Calculated properties

When unstrained MgO (Fm-3m) is measured, the band gap is 7.7 eV (direct, optical). With LC-ωPBE, we obtain for MgO ([111] axis strained by +1.5%, remaining dimensions unchanged) a theoretical band gap of 12.10 eV. With r²SCAN, we obtain for Au3Si [Cmmm] a theoretical band gap of 0.00 eV. With SCAN+rVV10, we obtain for rhombohedral CdInBiTe [R3m] (same cell size and shape as CdInSbTe) a theoretical band gap of 0.00 eV. With MS-B86bl, we obtain for orthorhombic CaScGe₂ [Amm2] a theoretical band gap of 0.00 eV. With HSE06, we obtain for tetragonal CoNi₃Ga₄Ge₄ [I4̄2m] ([110] axis strained by -3.6%, remaining dimensions unchanged) a theoretical band gap of 0.00 eV. With HSE06, we obtain for trigonal In₅AlP₄Sb₂ [P3m1] ([11̄00] axis strained uniaxially by +1.5%) a theoretical band gap of 0.00 eV. In experiments on Ta2O5 (phase not stated) at ambient pressure, the band gap is 3.9 eV. Calculations on orthorhombic Ta₂O₅ [Cmmm] (pressurized to 9 GPa) with HSE06 yield a theoretical band gap of 3.77 eV. With HSE06, we obtain for orthorhombic Y₂ScInN₄ [Pmmm] (pressurized to 5 GPa) a theoretical band gap of 1.77 eV.